Calculated properties

According to r²SCAN+rVV10, C30H12F6N2O2S4 in P-1 has an average electron effective mass of 7.30 m_e.

According to HSE06 hybrid DFT, Ta$_{2}$NiSe$_{6}$ in C2/m has a computed band gap of 0.00 eV.

At the r2SCAN meta-GGA level, Ca$_{2}$HfPt$_{7}$P$_{3}$ in I$\bar{4}$m2 shows a d$_{NN}$(Pt–P) of 2.29 Å, a d$_{NN}$(Hf–Pt) of 2.83 Å, a Pt–Pt nearest-neighbor distance of 2.83 Å and a d$_{NN}$(Ca–P) of 3.02 Å.

According to r2SCAN meta-GGA, ZrAsS in Immm has a modulus of rigidity (G) of 70.2 GPa, an elastic modulus of 173 GPa, a Poisson's ratio (μ) of 0.23, a D$_{calc}$ of 5.67 g/cm^3, a modulus of hydrostatic compression of 106 GPa and an A^U of 0.42.

At the r2SCAN meta-GGA level, Sr$_{2}$In$_{3}$Ge$_{2}$ in C2/m shows a Ge–Ge nearest-neighbor distance of 2.50 Å, a d$_{NN}$(In–Ge) of 2.96 Å and a d$_{NN}$(Sr–Ge) of 3.21 Å.

At the r2SCAN meta-GGA level, BaAgIn$_{2}$Sn in I4mm shows a position of the reflectivity dip of 530 nm and a reflectance R(λ$_{dip}$) of 56 %.

According to HSE06 hybrid DFT, lepidocrocite (FeO2H) in Cmcm has a computed band gap of 3.22 eV.

At the r²SCAN+rVV10 level, Rb$_{3}$TlW$_{2}$S$_{8}$ in P$\bar{3}$m1 shows a volume per atom of 31.4 Å³/atom.

According to r2SCAN meta-GGA, YScRuPt in F$\bar{4}$3m has an imaginary dielectric function ε$_{2}$ (interband only) at 0.5 eV of 122, an imaginary dielectric function ε$_{2}$ (interband only) at 0.75 eV of 67, an imaginary dielectric function ε$_{2}$ (interband only) at 1 eV of 35, an imaginary dielectric function ε$_{2}$ (interband only) at 1.25 eV of 21, an imaginary dielectric function ε$_{2}$ (interband only) at 1.5 eV of 17 and an imaginary dielectric function ε$_{2}$ (interband only) at 2 eV of 9.2.

According to HSE06 hybrid DFT, ZnSbN in Cm has a computed band gap with SOC of 0.00 eV.

At the r2SCAN meta-GGA level, MgPt2Zn3Si2 in P3m1 shows a DOS at the Fermi level (SOC included) of 0.22 per eV per atom and a cohesive energy per atom with spin-orbit coupling (SOC) of 3.66 eV atom⁻¹.

According to r2SCAN meta-GGA, hafnium in Cmcm has a compression modulus of 108 GPa. Measurements on Hf (P63/mmc) find a bulk modulus of 111 GPa (298 K, compressibility).

According to r2SCAN meta-GGA, Ti$_{2}$Rh$_{4}$Zn$_{3}$ in P$\bar{3}$m1 has a lightness (L*) of 78, a CIELAB a* of -1, a yellowness (b*) of 2 and a CIELAB chroma C* of 2.

According to r²SCAN+rVV10, La$_{4}$P$_{2}$Te in R$\bar{3}$m has an average QTAIM charge of La of 1.26 e, an average QTAIM charge of P of -1.87 e and an average QTAIM charge of Te of -1.31 e.

At the r²SCAN+rVV10 level, Rb2Sn3Br8 in C2/m shows a hole eff. mass (b direction) of 2.0 m_e, a hole effective mass at 26 degrees from the direction perpendicular to the ab plane of 8.8 m_e and a hole mass along an axis tilted 4° from [10$\bar{1}$] of 16 m_e.

According to r2SCAN meta-GGA, BaBi$_{6}$O$_{4}$(AsO$_{4}$)$_{4}$ in P$\bar{1}$ has a volume per atom of 15.0 Å³/atom.